F-covered SiO2(0001) (α-quartz, 9.7 F/nm²), etch step (*O)SiF3 + CH3F(g) → *OCH3 + SiF4(g) (CH3F breaking the last Si-O back bond; once the site has reacted with 1 HF), lateral cell size: 1.44 nm²
functional: RPBE//r2SCAN+rVV10
remark: not checked against measurements
initial-state adsorption energy E_ad (negative for binding): 0.04 eV